* amorphous InGaZnO4 of low density (5.24 g/cm³), 24 Ga atoms, defect-free, quenched sample 6: DFT (r2SCAN) (remark: not checked against measurements; a learned potential made the glass) average initial-state Ga 1s binding energy shift of the 21 atoms coordinated by 4 O, relative to the average over all Ga atoms 0.00 eV, average initial-state Ga 1s binding energy shift of the 3 atoms coordinated by 5 O, relative to the average over all Ga atoms -0.01 eV